Computed values

DFT (r2SCAN) run on cubic perovskite strontium metasilicate, under uniaxial strain of -0.8% in the [110] direction (remark: without LO-TO splitting) finished: highest Γ-point phonon frequency = 649 cm-1
DFT (r2SCAN) run on Rb2CdO2 in I4/mmm (remark: without LO-TO splitting) finished: highest Γ-point phonon frequency = 633 cm-1